First-principles data

reaction GeClBr(g) + e⁻ → GeBr(g) + Cl⁻(g) | ωB97M-V//ωB97X-D3(BJ) (remark: not checked against measurements) | thermodynamic threshold (T = 0 K) 0.43 eV
gas-phase dissociation HfCl3(OtBu) → HfCl3 + OtBu | r2SCAN-D4//ωB97X-D3(BJ) (remark: not checked against measurements) | bond dissociation energy at 0 K 5.36 eV
the gas-phase dissociative ionization e⁻ + NbF4(NHMe) → NbF4⁺ + NHMe + 2 e⁻ | PBE0-D3(BJ)//ωB97X-D3(BJ) (remark: not checked against measurements) | thermodynamic threshold (T = 0 K) 11.39 eV
isolated slab with 6 metal-atom layers built from bulk ferroelectric Pca21 HfO₂ in the (100) orientation, polar axis ∥ c, surface O-to-F exchange (2 F per O) at a coverage of 1 exchanged O per 25 Å² on each face | HSE06 on r2SCAN+rVV10 geometries (remark: not checked against measurements) | surface energy γ (mean of both faces, relative to the crystal and free HF and H2O at 0 K) -0.01 J m⁻² | formation energy relative to bulk monoclinic P21/c and gas-phase HF and H₂O at 0 K 69.7 meV per cation | relative energy of the parent bulk polymorph, referenced to bulk monoclinic P21/c 72.4 meV per cation | oxygen-to-fluorine substitution energy of the bare film per O replaced by 2 F (reactant HF, byproduct H₂O, negative if favorable) -2.421 eV | vacuum-level difference ΔE_vac between the two sides (absolute value) 0.00 eV | ionization energy shift with respect to the bare film (referenced to the bulk band edge, average of both faces) 0.31 eV
ZnO (P6₃mc), (0001) intrinsic stacking fault of type I2 with an He interstitial, defect charge of 0 | DFT (r2SCAN) (remark: not checked against measurements) | segregation energy at the lowest-energy site in the fault (negative = bound) 0.276 eV | ΔE_seg (most favorable site near the fault, negative = segregation favored) -0.001 eV
α-AlF₃, Mg interstitial defect | DD-RSH-CAM (remark: a further charge may be stable; a lower state may be missing; this method missed its lab check) | most positive thermodynamically stable charge state 2 e
Co (P6₃/mmc), vacancy-trapped boron, ferromagnetic, B coordinated by 12 Co, including the vacancy formation energy, referenced to B₂H₆ with H₂ released | RPBE (remark: not checked against measurements) | heat of solution without zero-point correction 1.13 eV | solution energy E_sol including zero-point energy 0.72 eV
TiN(111), with a full layer of O in the places of the next N, and H on one O in three, reaction O-H* + Ru(tmm)(CO)3 → O-Ru(CO)3(tmm·H)* (Ru(tmm)(CO)3 = tricarbonyl(trimethylenemethane)ruthenium), 0.93 nm² cell, gas at 10 Pa | transition-state theory on rev-vdW-DF2//r2SCAN+rVV10 (remark: this method missed its lab check on sticking probabilities; a structure isn't fully relaxed; the product can fall back, so it assumes a further step that takes 1 s; the saddle may be that of another motion) | log₁₀ of the net reaction rate per surface site (s⁻¹) at 150 °C, side reactions ignored -11.9 | log₁₀ of the net reaction rate per surface site (s⁻¹) at 250 °C, side reactions ignored -10.2 | log₁₀ of the net reaction rate per surface site (s⁻¹) at 350 °C, side reactions ignored -10.6 | log₁₀ of the net reaction rate per surface site (s⁻¹) at 450 °C, side reactions ignored -11.0
single Ga adatom on a free-standing h-BN monolayer containing a single N vacancy, adsorption from the upper side, relaxed | r2SCAN+rVV10 | net atomic charge of Ga from Bader analysis 0.27 e | atomic moment of gallium by Hirshfeld analysis 0.00 Bohr magnetons | M_tot 0 Bohr magnetons | r_min(Ga–B) 2.11 Å
gas-phase dissociative electron attachment e⁻ + GeMeCl → GeMe⁻ + Cl | r2SCAN-D4//ωB97X-D3(BJ) (remark: not checked against measurements) | thermodynamic threshold (T = 0 K) 3.23 eV
beta-Si₃N₄, complex formed by an O interstitial defect and a Si antisite on the N site, charge 0, spin 1/2, on the N site with 3 Si at a mean 1.74 Å, about C1 symmetry, nucleus: Si with 1 O at 1.65 Å and 3 N at 1.70 to 1.81 Å, 2.64 Å from the atom with the most spin | r2SCAN on HSE06 geometries (remark: this charge is never the stable one; the isotropic part lacks core polarization) | ²⁹Si a_iso 6.09 MHz | anisotropic ²⁹Si hyperfine constant b (A∥ = a + 2b) -2.79 MHz
diamond cubic Si, Re interstitial defect, total magnetic moment 1 μB for q = 0 and 2 μB for q = -1 | DD-r2SCAN (remark: the spin is unsure; such values missed their lab check) | E_rel (q = 0, from the q = -1 geometry) 0.02 eV | mean number of phonons emitted (Huang–Rhys factor) on relaxing in charge state 0 from the charge -1 geometry 0.75 | accepting-mode phonon energy ħΩ for charge state 0, along the 0/-1 configuration coordinate 30 meV | E_rel (q = -1, from the q = 0 geometry) 0.02 eV | mean number of phonons emitted (Huang–Rhys factor) on relaxing in charge state -1 from the charge 0 geometry 0.73 | accepting-mode phonon energy ħΩ for charge state -1, along the 0/-1 configuration coordinate 30 meV